Relaxed structures from a DFT study of Sn on Ga's site at the perfect basal screw dislocation in GaN (P63mc)

They can include metastable forms and reference structures, such as a clean host or a free molecule. Learned potentials proposed many of the starting structures, and made any amorphous part.

The defect in the perfect supercell (Ga287N288Sn, charge -1), relaxed in r2SCAN:
576
Lattice="16.5425 -15.5511 0 16.5425 15.5511 0 0 0 12.7345" pbc="T T T"
N 18.381 -13.507 0
Ga 14.698 -12.957 0
N 14.705 -11.007 0
N 20.225 -10.99 0
Ga 12.863 -10.37 0
Ga 18.381 -10.36 0
N 12.867 -8.418 0
N 18.381 -8.412 0
N 23.894 -8.418 0
Ga 9.193 -7.783 0
Ga 14.703 -7.773 0
Ga 20.22 -7.774 0
N 9.194 -5.83 0
N 14.705 -5.823 0
N 20.219 -5.823 0
N 25.731 -5.828 0
Ga 7.357 -5.195 0
Ga 12.867 -5.187 0
Ga 18.381 -5.184 0
Ga 23.894 -5.187 0
N 7.357 -3.24 0
N 12.868 -3.235 0
N 18.381 -3.233 0
N 23.892 -3.235 0
N 29.404 -3.239 0
Ga 3.709 -2.654 0
Ga 9.198 -2.6 0
Ga 14.706 -2.596 0
Ga 20.218 -2.595 0
Ga 25.729 -2.598 0
N 3.778 -0.682 0
N 9.199 -0.646 0
N 14.707 -0.643 0
N 20.218 -0.642 0
N 25.73 -0.645 0
N 31.244 -0.647 0
Sn 1.839 -0.016 0
Ga 7.368 -0.006 0
Ga 12.87 -0.005 0
Ga 18.381 -0.004 0
Ga 23.892 -0.005 0
Ga 29.395 -0.007 0
N 7.354 1.947 0
N 12.867 1.948 0
N 18.381 1.949 0
N 23.894 1.948 0
N 29.409 1.947 0
Ga 3.717 2.628 0
Ga 9.196 2.587 0
Ga 14.706 2.586 0
Ga 20.218 2.586 0
Ga 25.731 2.586 0
N 9.19 4.539 0
N 14.704 4.539 0
N 20.219 4.539 0
N 25.734 4.538 0
Ga 7.355 5.182 0
Ga 12.866 5.175 0
Ga 18.381 5.176 0
Ga 23.896 5.175 0
N 12.864 7.128 0
N 18.381 7.132 0
N 23.898 7.128 0
Ga 9.19 7.77 0
Ga 14.701 7.762 0
Ga 20.22 7.766 0
N 14.699 9.716 0
N 20.221 9.725 0
Ga 12.86 10.357 0
Ga 18.381 10.353 0
N 18.381 12.334 0
Ga 14.696 12.945 0
N 15.622 -13.603 1.593
Ga 17.441 -12.923 1.625
N 11.948 -11.012 1.592
N 17.458 -10.99 1.597
Ga 15.615 -10.358 1.594
Ga 21.144 -10.358 1.597
N 10.111 -8.421 1.592
N 15.622 -8.411 1.592
N 21.138 -8.411 1.593
Ga 11.948 -7.78 1.592
Ga 17.461 -7.773 1.592
Ga 22.978 -7.776 1.592
N 6.439 -5.833 1.592
N 11.95 -5.827 1.592
N 17.462 -5.823 1.592
N 22.975 -5.825 1.592
Ga 10.113 -5.191 1.592
Ga 15.624 -5.185 1.592
Ga 21.138 -5.185 1.592
Ga 26.648 -5.191 1.592
N 4.606 -3.249 1.601
N 10.113 -3.237 1.592
N 15.624 -3.233 1.592
N 21.137 -3.233 1.591
N 26.648 -3.237 1.592
Ga 6.447 -2.606 1.595
Ga 11.951 -2.597 1.592
Ga 17.462 -2.595 1.592
Ga 22.974 -2.596 1.592
Ga 28.484 -2.601 1.593
N 6.458 -0.65 1.598
N 11.952 -0.644 1.592
N 17.462 -0.642 1.592
N 22.974 -0.643 1.592
N 28.485 -0.646 1.593
Ga 4.644 -0.001 1.624
Ga 10.117 -0.006 1.593
Ga 15.625 -0.005 1.592
Ga 21.137 -0.005 1.592
Ga 26.645 -0.006 1.592
Ga 32.112 -0.001 1.614
N 4.598 1.948 1.592
N 10.111 1.947 1.592
N 15.624 1.948 1.591
N 21.137 1.948 1.591
N 26.651 1.947 1.591
Ga 6.446 2.592 1.594
Ga 11.95 2.585 1.592
Ga 17.462 2.586 1.591
Ga 22.975 2.586 1.592
Ga 28.486 2.588 1.592
N 6.434 4.542 1.592
N 11.947 4.538 1.592
N 17.462 4.539 1.591
N 22.976 4.539 1.592
Ga 10.11 5.178 1.592
Ga 15.623 5.176 1.592
Ga 21.138 5.176 1.591
Ga 26.651 5.178 1.592
N 10.107 7.131 1.592
N 15.623 7.13 1.592
N 21.139 7.13 1.591
Ga 11.945 7.767 1.592
Ga 17.461 7.766 1.592
Ga 22.98 7.764 1.592
N 11.944 9.721 1.592
N 17.46 9.725 1.592
Ga 15.613 10.345 1.593
Ga 21.145 10.346 1.598
N 15.609 12.302 1.594
Ga 17.445 12.897 1.617
N 0.867 -0.683 1.677
N 18.38 -13.602 3.184
Ga 14.695 -12.959 3.19
N 14.704 -11.009 3.184
N 20.218 -11.007 3.183
Ga 12.863 -10.37 3.185
Ga 18.383 -10.357 3.19
N 12.867 -8.419 3.184
N 18.381 -8.41 3.185
N 23.894 -8.419 3.184
Ga 9.192 -7.783 3.184
Ga 14.703 -7.775 3.185
Ga 20.22 -7.772 3.185
N 9.194 -5.83 3.184
N 14.706 -5.824 3.184
N 20.219 -5.822 3.184
N 25.731 -5.828 3.184
Ga 7.358 -5.194 3.186
Ga 12.868 -5.188 3.184
Ga 18.381 -5.184 3.184
Ga 23.893 -5.188 3.184
N 7.359 -3.24 3.186
N 12.869 -3.235 3.184
N 18.381 -3.233 3.183
N 23.892 -3.235 3.184
N 29.401 -3.24 3.185
Ga 3.681 -2.607 3.188
Ga 9.198 -2.6 3.185
Ga 14.706 -2.596 3.184
Ga 20.218 -2.595 3.183
Ga 25.729 -2.598 3.184
N 31.227 -0.65 3.198
N 3.677 -0.647 3.183
N 9.201 -0.647 3.186
N 14.707 -0.643 3.184
N 20.218 -0.643 3.183
N 25.729 -0.645 3.184
Ga 1.844 -0.001 3.235
Ga 7.371 -0.006 3.192
Ga 12.87 -0.006 3.184
Ga 18.381 -0.004 3.183
Ga 23.891 -0.006 3.184
Ga 29.39 -0.006 3.191
N 7.356 1.947 3.185
N 12.867 1.947 3.184
N 18.381 1.948 3.183
N 23.894 1.947 3.183
N 29.405 1.947 3.184
Ga 3.679 2.595 3.187
Ga 9.196 2.587 3.185
Ga 14.705 2.585 3.183
Ga 20.218 2.586 3.183
Ga 25.731 2.586 3.183
N 9.191 4.539 3.184
N 14.704 4.538 3.184
N 20.219 4.539 3.183
N 25.733 4.538 3.184
Ga 7.355 5.181 3.185
Ga 12.866 5.176 3.184
Ga 18.381 5.175 3.184
Ga 23.895 5.176 3.184
N 12.864 7.129 3.184
N 18.38 7.13 3.183
N 23.897 7.129 3.184
Ga 9.19 7.77 3.184
Ga 14.702 7.763 3.185
Ga 20.221 7.761 3.185
N 14.7 9.717 3.186
N 20.221 9.715 3.187
Ga 18.384 10.345 3.191
Ga 12.861 10.356 3.185
N 18.386 12.302 3.194
Ga 14.693 12.945 3.19
N 15.622 -13.604 4.775
Ga 17.458 -12.958 4.782
N 11.947 -11.012 4.776
N 17.461 -11.008 4.776
Ga 15.622 -10.367 4.776
Ga 21.14 -10.368 4.777
N 10.111 -8.421 4.776
N 15.624 -8.416 4.775
N 21.137 -8.417 4.775
Ga 11.948 -7.78 4.776
Ga 17.461 -7.774 4.777
Ga 22.976 -7.779 4.776
N 6.436 -5.831 4.776
N 11.95 -5.828 4.776
N 17.462 -5.823 4.776
N 22.974 -5.827 4.776
Ga 10.113 -5.191 4.776
Ga 15.624 -5.185 4.776
Ga 21.137 -5.185 4.776
Ga 26.648 -5.191 4.776
N 4.599 -3.239 4.776
N 10.114 -3.238 4.776
N 15.625 -3.233 4.775
N 21.136 -3.234 4.775
N 26.647 -3.238 4.776
Ga 6.439 -2.602 4.776
Ga 11.952 -2.598 4.776
Ga 17.462 -2.595 4.775
Ga 22.974 -2.596 4.775
Ga 28.482 -2.601 4.777
N 0.911 -0.652 4.79
N 6.438 -0.647 4.776
N 11.953 -0.645 4.776
N 17.463 -0.642 4.775
N 22.973 -0.644 4.775
N 28.479 -0.647 4.779
Ga 4.604 -0.007 4.782
Ga 10.118 -0.006 4.778
Ga 15.626 -0.005 4.775
Ga 21.136 -0.005 4.775
Ga 26.643 -0.006 4.777
Ga 32.157 -0.006 4.782
N 4.596 1.946 4.774
N 10.112 1.947 4.776
N 15.624 1.948 4.775
N 21.137 1.948 4.775
N 26.649 1.947 4.776
Ga 6.437 2.588 4.776
Ga 11.95 2.586 4.776
Ga 17.462 2.585 4.775
Ga 22.975 2.585 4.775
Ga 28.484 2.588 4.777
N 6.433 4.54 4.775
N 11.947 4.538 4.776
N 17.462 4.538 4.775
N 22.977 4.538 4.776
Ga 10.11 5.178 4.776
Ga 15.623 5.174 4.776
Ga 21.138 5.174 4.776
Ga 26.651 5.178 4.776
N 10.108 7.13 4.775
N 15.622 7.128 4.776
N 21.14 7.127 4.776
Ga 11.945 7.767 4.776
Ga 17.46 7.762 4.777
Ga 22.978 7.766 4.776
N 11.944 9.72 4.776
N 17.459 9.716 4.778
Ga 15.621 10.354 4.777
Ga 21.142 10.356 4.777
N 15.621 12.31 4.776
Ga 17.458 12.943 4.782
N 18.382 -13.604 6.367
Ga 14.699 -12.962 6.367
N 14.704 -11.011 6.367
N 20.219 -11.01 6.367
Ga 12.865 -10.371 6.367
Ga 18.382 -10.367 6.367
N 12.867 -8.419 6.367
N 18.381 -8.416 6.367
N 23.894 -8.419 6.367
Ga 9.192 -7.783 6.367
Ga 14.704 -7.777 6.367
Ga 20.219 -7.776 6.367
N 9.193 -5.83 6.367
N 14.706 -5.826 6.367
N 20.218 -5.825 6.367
N 25.73 -5.829 6.367
Ga 7.356 -5.193 6.367
Ga 12.868 -5.188 6.367
Ga 18.381 -5.184 6.367
Ga 23.893 -5.188 6.367
N 7.357 -3.239 6.367
N 12.87 -3.236 6.367
N 18.381 -3.233 6.367
N 23.891 -3.236 6.367
N 29.405 -3.239 6.367
Ga 3.678 -2.603 6.367
Ga 9.195 -2.599 6.367
Ga 14.707 -2.596 6.367
Ga 20.218 -2.595 6.367
Ga 25.728 -2.599 6.367
N 3.676 -0.647 6.367
N 9.195 -0.646 6.367
N 14.708 -0.643 6.367
N 20.218 -0.642 6.367
N 25.726 -0.646 6.367
N 31.239 -0.648 6.367
Ga 1.839 -0.006 6.367
Ga 7.359 -0.007 6.367
Ga 12.871 -0.006 6.367
Ga 18.381 -0.005 6.367
Ga 23.89 -0.006 6.367
Ga 29.4 -0.007 6.367
N 7.354 1.946 6.367
N 12.868 1.947 6.367
N 18.381 1.948 6.367
N 23.893 1.947 6.367
N 29.406 1.947 6.367
Ga 3.678 2.59 6.367
Ga 9.193 2.586 6.367
Ga 14.706 2.585 6.367
Ga 20.218 2.585 6.367
Ga 25.729 2.586 6.367
N 9.19 4.539 6.367
N 14.704 4.538 6.367
N 20.219 4.537 6.367
N 25.733 4.539 6.367
Ga 7.354 5.179 6.367
Ga 12.866 5.176 6.367
Ga 18.381 5.174 6.367
Ga 23.895 5.176 6.367
N 12.865 7.129 6.367
N 18.382 7.127 6.367
N 23.897 7.129 6.367
Ga 9.189 7.769 6.367
Ga 14.702 7.765 6.367
Ga 20.22 7.764 6.367
N 14.701 9.719 6.367
N 20.22 9.719 6.367
Ga 12.863 10.357 6.367
Ga 18.382 10.353 6.367
N 18.383 12.308 6.367
Ga 14.698 12.948 6.367
N 0.911 -0.652 7.945
N 15.622 -13.604 7.959
Ga 17.458 -12.958 7.952
N 11.947 -11.012 7.959
N 17.461 -11.008 7.959
Ga 15.622 -10.367 7.958
Ga 21.14 -10.368 7.957
N 10.111 -8.421 7.958
N 15.624 -8.416 7.959
N 21.137 -8.417 7.958
Ga 11.948 -7.78 7.958
Ga 17.461 -7.774 7.957
Ga 22.976 -7.779 7.958
N 6.436 -5.831 7.958
N 11.95 -5.828 7.959
N 17.462 -5.823 7.959
N 22.974 -5.827 7.959
Ga 10.113 -5.191 7.958
Ga 15.624 -5.185 7.959
Ga 21.137 -5.185 7.958
Ga 26.648 -5.191 7.959
N 4.599 -3.239 7.957
N 10.114 -3.238 7.958
N 15.625 -3.233 7.959
N 21.136 -3.234 7.959
N 26.647 -3.238 7.958
Ga 6.439 -2.602 7.958
Ga 11.952 -2.598 7.958
Ga 17.462 -2.595 7.959
Ga 22.974 -2.596 7.959
Ga 28.482 -2.601 7.957
N 6.438 -0.647 7.959
N 11.953 -0.645 7.958
N 17.463 -0.642 7.959
N 22.973 -0.644 7.96
N 28.479 -0.647 7.955
Ga 4.604 -0.007 7.953
Ga 10.118 -0.006 7.957
Ga 15.626 -0.005 7.959
Ga 21.136 -0.005 7.959
Ga 26.643 -0.006 7.957
Ga 32.157 -0.006 7.953
N 4.596 1.946 7.96
N 10.112 1.947 7.958
N 15.624 1.948 7.959
N 21.137 1.948 7.959
N 26.649 1.947 7.958
Ga 6.437 2.588 7.958
Ga 11.95 2.586 7.958
Ga 17.462 2.585 7.959
Ga 22.975 2.585 7.959
Ga 28.484 2.588 7.957
N 6.433 4.54 7.959
N 11.947 4.538 7.959
N 17.462 4.538 7.959
N 22.977 4.538 7.959
Ga 10.11 5.178 7.958
Ga 15.623 5.174 7.959
Ga 21.138 5.174 7.958
Ga 26.651 5.178 7.959
N 10.108 7.13 7.959
N 15.622 7.128 7.958
N 21.14 7.127 7.958
Ga 11.945 7.767 7.958
Ga 17.46 7.762 7.957
Ga 22.978 7.766 7.958
N 11.944 9.72 7.958
N 17.459 9.716 7.957
Ga 15.621 10.354 7.958
Ga 21.142 10.356 7.957
N 15.621 12.31 7.958
Ga 17.458 12.943 7.952
Ga 14.695 -12.959 9.544
Ga 12.863 -10.37 9.55
Ga 18.383 -10.357 9.544
N 18.381 -8.41 9.549
Ga 14.703 -7.775 9.549
Ga 20.22 -7.772 9.549
Ga 7.358 -5.195 9.549
N 7.359 -3.24 9.547
N 29.401 -3.24 9.549
Ga 3.681 -2.607 9.547
Ga 9.198 -2.6 9.549
N 31.227 -0.65 9.537
N 9.201 -0.647 9.548
Ga 1.844 0 9.499
Ga 7.371 -0.006 9.542
Ga 29.39 -0.006 9.544
N 7.356 1.947 9.549
N 29.405 1.947 9.55
Ga 3.68 2.595 9.547
Ga 9.196 2.587 9.549
Ga 7.355 5.181 9.549
N 23.897 7.129 9.55
Ga 14.702 7.763 9.549
Ga 20.221 7.761 9.549
N 14.7 9.717 9.548
N 20.221 9.715 9.548
Ga 18.384 10.345 9.544
Ga 12.861 10.356 9.55
N 18.386 12.302 9.54
Ga 14.693 12.945 9.544
N 18.38 -13.602 9.55
N 14.704 -11.009 9.55
N 20.218 -11.007 9.552
N 12.867 -8.419 9.55
N 23.894 -8.419 9.55
Ga 9.192 -7.783 9.55
N 9.194 -5.83 9.55
N 14.706 -5.824 9.55
N 20.219 -5.822 9.55
N 25.731 -5.828 9.551
Ga 12.868 -5.188 9.55
Ga 18.381 -5.184 9.55
Ga 23.893 -5.188 9.55
N 12.869 -3.235 9.55
N 18.38 -3.233 9.551
N 23.892 -3.235 9.55
Ga 14.706 -2.596 9.55
Ga 20.218 -2.595 9.551
Ga 25.729 -2.598 9.55
N 3.677 -0.647 9.552
N 14.707 -0.643 9.551
N 20.218 -0.643 9.551
N 25.729 -0.645 9.551
Ga 12.87 -0.006 9.55
Ga 18.381 -0.004 9.551
Ga 23.891 -0.006 9.551
N 12.867 1.947 9.55
N 18.381 1.948 9.551
N 23.894 1.947 9.551
Ga 14.705 2.585 9.551
Ga 20.218 2.586 9.551
Ga 25.731 2.586 9.551
N 9.191 4.539 9.551
N 14.704 4.538 9.551
N 20.219 4.539 9.551
N 25.733 4.538 9.551
Ga 12.866 5.176 9.551
Ga 18.381 5.175 9.551
Ga 23.895 5.176 9.55
N 12.864 7.129 9.55
N 18.38 7.13 9.551
Ga 9.19 7.77 9.55
N 15.622 -13.603 11.141
Ga 17.441 -12.923 11.109
N 11.948 -11.012 11.143
N 17.458 -10.99 11.138
Ga 15.615 -10.358 11.141
Ga 21.144 -10.358 11.137
N 10.111 -8.421 11.142
N 15.622 -8.411 11.142
N 21.138 -8.411 11.141
Ga 11.948 -7.78 11.142
Ga 17.461 -7.773 11.142
Ga 22.978 -7.776 11.142
N 6.439 -5.833 11.142
N 11.95 -5.827 11.143
N 17.462 -5.823 11.143
N 22.975 -5.825 11.143
Ga 10.113 -5.191 11.142
Ga 15.624 -5.185 11.142
Ga 21.138 -5.185 11.143
Ga 26.648 -5.191 11.142
N 4.606 -3.249 11.133
N 10.113 -3.237 11.142
N 15.624 -3.233 11.142
N 21.137 -3.233 11.143
N 26.648 -3.237 11.142
Ga 6.447 -2.606 11.139
Ga 11.951 -2.597 11.142
Ga 17.462 -2.595 11.143
Ga 22.974 -2.596 11.143
Ga 28.484 -2.601 11.142
N 0.867 -0.683 11.058
N 6.458 -0.65 11.136
N 11.952 -0.644 11.143
N 17.462 -0.642 11.143
N 22.974 -0.643 11.143
N 28.485 -0.646 11.142
Ga 4.644 -0.001 11.11
Ga 10.117 -0.006 11.142
Ga 15.625 -0.005 11.143
Ga 21.137 -0.005 11.143
Ga 26.645 -0.006 11.143
Ga 32.112 -0.001 11.12
N 4.598 1.948 11.142
N 10.111 1.947 11.142
N 15.624 1.948 11.143
N 21.137 1.948 11.143
N 26.651 1.947 11.143
Ga 6.446 2.592 11.14
Ga 11.95 2.585 11.142
Ga 17.462 2.586 11.143
Ga 22.975 2.586 11.143
Ga 28.486 2.588 11.142
N 6.434 4.542 11.142
N 11.947 4.538 11.143
N 17.462 4.539 11.143
N 22.976 4.539 11.143
Ga 10.11 5.178 11.142
Ga 15.623 5.176 11.142
Ga 21.138 5.176 11.143
Ga 26.651 5.178 11.143
N 10.107 7.131 11.142
N 15.623 7.13 11.142
N 21.139 7.13 11.143
Ga 11.945 7.767 11.142
Ga 17.461 7.766 11.142
Ga 22.98 7.764 11.142
N 11.944 9.721 11.143
N 17.46 9.725 11.142
Ga 15.613 10.346 11.141
Ga 21.145 10.346 11.136
N 15.609 12.302 11.14
Ga 17.445 12.897 11.117
